compound  space group  case  functional  remark  result
Al₃Ni₂Th  P6/mmm, no. 191  -  r2SCAN  -  density 7.27 g/cm^3; energy above the lowest-energy combination of other phases -39 meV per atom; cohesive energy per atom 5.00 eV atom⁻¹; Fermi-level density of states 0.41 per eV per atom
spinel CdGa₂O₄  Fd3̄m, no. 227  (100) slab  G0W0@r2SCAN, with the vacuum from r2SCAN  -  one-shot GW electron affinity at the most stable facet 4.39 eV; ionisation energy of the most stable surface (G₀W₀) 8.20 eV
ordered Mg₀.₅Hg₀.₅SiAs₂  I4̄, no. 82  substitutional lithium impurity at the magnesium site  a hydrogen-like model (on r2SCAN's band mass)  a hydrogen-like estimate  acceptor transition level relative to the valence band maximum 0.03 eV; trap depth of the deepest defect level, relative to the nearest band edge 0.03 eV
O₄SnZr  P2/c, no. 13  -  r2SCAN  -  density 6.20 g/cm^3; energy above the lowest-energy combination of other phases 40 meV per atom; cohesive energy per atom 6.12 eV atom⁻¹
Ca₃MoO₆  P2₁/c, no. 14  (112) slab  r2SCAN  -  γ_surf 1.06 J/m2
Zn₃Zr  P6₃/mmc, no. 194  (112̄0) slab  r2SCAN  -  γ_surf 1.44 J/m2
orthorhombic GePd  -  (011) slab  r2SCAN  -  E_ad of H using r²SCAN -0.16 eV; r2SCAN-calculated adsorption energy E_ads for CO -0.558 eV; E_ads(H) − E_ads(CO) (r²SCAN) 0.39 eV
F₅NaTe  Pnma, no. 62  -  r2SCAN  -  formation energy per atom -2.54 eV atom⁻¹
NiRe₂Ti₃  P4/mmm, no. 123  (110) slab, no spin  r2SCAN  -  γ_surf 2.70 J/m2
Ni₂W  Immm, no. 71  (015) slab, no spin  r2SCAN  -  γ_surf 3.10 J/m2
IrMgSi  Pnma, no. 62  (010) slab  RPA, on RPBE's structures  -  RPA adsorption energy of CO -1.42 eV
ZrInAl  I41/amd  -  r2SCAN  -  density 6.47 g/cm^3; energy above the lowest-energy combination of other phases 37 meV per atom; cohesive energy per atom 4.36 eV atom⁻¹; Fermi-level density of states 0.26 per eV per atom